First-principles data

DFT-r2SCAN gives cubic BaO<sub>4</sub>Sr<sub>3</sub> in Pm-3m, no. 221 an electrons per atom (filled shells, Ba 5p) of 5.8, a band centre from the valence band top (filled shells, Ba 5p) of -10.40 eV, an electrons per atom (filled shells, O 2p) of 5.4 and a band centre from the valence band top (filled shells, O 2p) of -1.30 eV.